{"formula": "rhombohedral intermetallic Hf₃ZrMo₆Cr₂", "sg": "R3m", "xc": "GGA-PBEsol", "lowest optical phonon frequency at Γ (imaginary shown as negative) [cm-1]": 90.05}
{"formula": "Zn2CdTeO6", "sg": "R3", "xc": "r2SCAN+D4", "lowest optical phonon frequency at Γ (imaginary shown as negative) [cm-1]": 95.84, "one-third of the trace of the high-frequency dielectric tensor": 4.236, "directionally averaged long-wavelength refractive index": 2.058}
{"formula": "GaAlB2P4", "sg": "Amm2", "case": "-1% biaxial strain in the (001) plane", "xc": "HSE", "lowest optical phonon frequency at Γ (imaginary shown as negative) [cm-1]": 110.6}
{"formula": "cubic intermetallic HfAg₂Zn", "sg": "Fm3̄m", "xc": "GGA-PBEsol", "lowest optical phonon frequency at Γ (imaginary shown as negative) [cm-1]": 117.6, "dimensionless electron–phonon coupling λ_el-ph": 0.591, "electronic mean free path ℓ at 300 K [nm]": 5.217}